Calculated properties

Within GGA-PBE, ordered Na0.25Li0.75NbO3 (R3) is found to have a direction-averaged hole mass m_h (harmonic mean) of 2.391 mₑ and an energy relative to the composition-weighted average of LiNbO3 and NaNbO3 in their R-3 forms of 6.211 meV atom⁻¹.
The neutral V_Co defect (4-fold site) in Co3Al2GeO8 (Imm2) (periodic cell with 28 atoms) was studied in r²SCAN, where its near-Fermi-level density of states (DOS, window half-width ≈ 0.4 eV) equals 0.276 states/eV per atom, its near-E_F spin polarization equals 19.75 %, its total spin moment per cell equals 8.216 μB and its maximum atom-resolved spin moment equals 2.575 μB.